Formula & System & Method & Remark & Binding energy (positive if bound) relative to interstitial F 4.7 Å into the amorphous SiO2 (Fermi level at the VBM of monoclinic HfO2) [eV] \\
\hline
O vacancy plus F close to the interface between monoclinic-phase HfO2(001) and amorphous SiO2 & z = 6.2 Å into amorphous SiO2, with z = 0 at interface 1 & r²SCAN & one site in one model; includes a wider rearrangement of the stack; not checked against measurements & 4.21 \\